Simulation summary

Formula & Space group & Method & Result & expt. \\
\hline
trigonal GST225 & - & r2SCAN+rVV10 & calculated smallest valence-to-conduction band separation at the same k-point 0.30 eV & optical gap 0.5 eV (hexagonal) \\
Na$_{3}$RuO$_{4}$ & C2/m & a test of r2SCAN's magnetic order (no splitting calculated) & average altermagnetic splitting ⟨ΔE⟩ from HSE06 0.000 eV & - \\